First-principles data

Formula & Case & Method & Remark & Average magnitude of the ¹⁷O quadrupole coupling constant C_Q over all O atoms [MHz] & Average absolute nuclear quadrupole coupling constant (C_Q) of ¹⁷O for the 73 sites with 3-fold metal coordination [MHz] & Average absolute nuclear quadrupole coupling constant (C_Q) of ¹⁷O for the 22 sites with 4-fold metal coordination [MHz] \\
\hline
amorphous InGaZnO4 of low density (4.75 g/cm³) & 96 O atoms, defect-free, quenched sample 4 & HSE06 on r²SCAN geometries & such values missed their lab check; a learned potential made the glass & 4.52 & 5.05 & 2.68 \\